Computed values

compound; symmetry; case; functional; remark; result
Ir2Co; Immm; (100) surface, 5.3 Å film; PBEsol; doubtful; net magnetization 0.64 μB per atom
ordered In₀.₂₅Ga₀.₇₅As; P3m1; -; PBEsol; -; ΔH_f -0.25 eV atom⁻¹
SnSi₅C₆; Pm; -; r2SCAN; -; mean separation ⟨d⟩ between carbon and its 4 closest neighbors 1.940 angstrom
ordered TaAs₀.₅P₀.₅; Imm2; (010) face, 3.4 Å thin film; PBE; -; specific surface energy 1.74 J/m2
Pb₃SSeTe; P3m1; substitutional silver impurity at the lead site (next to 3 S and 3 Se), 1 of 12 replaced; LDA; -; "a 4.230 angstrom; unit cell dimension c 10.50 angstrom; mean distance between the dopant and its 6 nearest neighbours 2.831 angstrom; relative change in mean atomic volume -3.306 %"
ordered W₀.₅Mo₀.₅Se₂; P-6m2; substitutional aluminum impurity at the molybdenum site, 1 of 4 replaced; PET-OMat-S+D3(BJ) (machine-learned potential); -; energy of substitution 2.35 eV
AlGa₅As₆; P3m1; -; PBEsol; -; "a 4.009 angstrom; unit cell dimension c 19.83 angstrom"
AlFe₂Mn; Immm; substitutional gallium impurity at the aluminum site, +0.75% biaxial strain in the (100) plane (cubic {110}), 1 in 8 substituted; PBEsol; -; computed energy separation between the highest filled and lowest empty states 0.000 eV
ordered Ge₀.₅Si₀.₅S₂; I-4; substitutional phosphorus impurity at the sulfur site, 1 of 20 replaced; PBEsol; -; "total spin moment per cell 1 μ_B; maximum site-projected spin moment 0.276 μ_B"
NbAlN₂Br₂; Pm; -; PBE+D3(BJ); -; volume per atom 17.3 Å³ per atom
SnGeSi₂O₈; P1; -; SCAN; doubtful: it includes the strain energy of another functional's geometry; ΔH_f -2.30 eV atom⁻¹
vacancy-ordered double perovskite rubidium hexachlorotellurate(IV); -; (111) face, 18.3 Å thin film; r2SCAN; -; E_vac − E_CBM 3.47 eV
Ge₂SbInS₅; P3m1; two-dimensional (2D) nanosheet, 1 ML; HSE06@PBE; -; computed minimum direct band gap 1.307 eV
RuCo6; C2/m; -; PBEsol; -; "a 7.860 angstrom; length of lattice vector b 3.494 angstrom; unit cell dimension c 5.533 angstrom; crystallographic density D_x 10.03 g/cc; average distance from each atom to its closest neighbor 2.439 angstrom; angle between the a and c axes of the conventional cell 97.90 degrees"
ZrHfSSe₃; P3m1; neutral antisite zirconium on the selenium sublattice (site 2 of 3), supercell of 24 atoms; PBE+D3(BJ); -; "average outward movement of the atoms coordinating the defect site -0.043 angstrom; maximum host-atom displacement 0.134 angstrom"
MgO (magnesium monoxide); -; neutral vacant magnesium site, 54-atom supercell, Mg-rich conditions; LAK; doubtful: it includes the strain energy of another functional's geometry; formation enthalpy 8.98 eV
Ru₂WNb₂Ta; P4mm; substitutional vanadium impurity at the tantalum site, 1 of 4 replaced; SCAN; -; electronic DOS in a window of about ±0.4 eV centered on the Fermi energy 0.868 states/eV per atom
Hf2ZrS2Se4; -; sheet; HSE06; -; IP 6.27 eV
TaTi3Si4; Pmmm; -; SCAN; doubtful: it includes the strain energy of another functional's geometry; ΔH_f -0.45 eV atom⁻¹
o-zirconium ruthenium phosphide; -; -; PBEsol; -; ΔH_f -1.21 eV atom⁻¹
AgCeSb₂; P4/nmm; -; r2SCAN; doubtful; "electronic DOS in a window of about ±0.2 eV centered on the Fermi energy 1.048 states/eV per atom; near-E_F spin polarization 82.67 %"
ZnCu₂Zr₃; Fd-3m; neutral antisite copper on the zirconium sublattice, supercell of 24 atoms; PBEsol; -; electronic DOS in a window of about ±0.4 eV centered on the Fermi energy 0.970 states/eV per atom
In₂Sb₂SeTe₅; Cm; -; PET-OMat-S (machine-learned potential); -; "Hill shear modulus 4.59 GPa; E_Hill 12.24 GPa; Poisson's ratio from the Hill-averaged bulk and shear moduli 0.333; v_L (polycrystal) 1.782 km/s; transverse elastic wave velocity in the polycrystal 0.892 km/s; Debye temperature from elastic constants 91.74 K"
Cr₂Rb₃Cl₉; P6₃/mmc; -; PBEsol+U; -; "computed maximum gap around the Fermi energy 2.588 eV; computed energy separation between the highest filled and lowest empty states 2.588 eV"